Simulation summary

We ran PBE+D3(BJ) on a neutral tellurium-site vacancy (site 1 of 2) in Sn₂SSeTe₂ [No. 156] (24-atom simulation cell) and found that its average outward displacement of the defect's nearest neighbors is -0.067 Å and its largest host-atom relaxation distance is 0.201 Å.
We ran rev-vdW-DF2 on a (110) slab of PbZnPdRu [No. 99] (film thickness 11.4 Å) and found that its E_vac − EF is 4.57 eV.
We ran r2SCAN on SnCo₃Mo₃GeSi₂ [No. 6] and found that its volume is 14.5 Å3/atom.
When a (100) slab of Al₆Co [No. 12] (film thickness 4.3 Å) is calculated with PBE, the E_vac − EF is 4.26 eV.
We ran PBE on TaSnS2 [P63/mmc] (remark: doubtful) and found that its DOS near EF (about ±0.4 eV) is 0.335 states/eV per atom.
We ran PBEsol on a slab cut parallel to the (010) plane of iron diantimonide (FeSb₂) (thickness t ≈ 13 Å) (remark: doubtful) and found that its DOS near EF (about ±0.2 eV) is 0.677 states/eV per atom.
We ran PBEsol on CdMg₃O₄ [No. 215] and found that its vL (polycrystal) is 6.411 km s⁻¹, its transverse elastic wave velocity in the polycrystal is 3.029 km s⁻¹ and its elastic-constant Debye temperature TD is 432.7 K.
When a neutral S vacancy in NbSF2 [P4/mmm] (32-atom cell, from the pure elements) is calculated with PET-MAD-S 1.6 (machine-learned potential), the defect formation energy is 2.61 eV.